| Compound | Symmetry | Case | Method | Average electron effective mass [m_0] |
|---|---|---|---|---|
| CdSc2Te4 | I-4 | -3% [001] uniaxial strain | r2SCAN | 0.57 |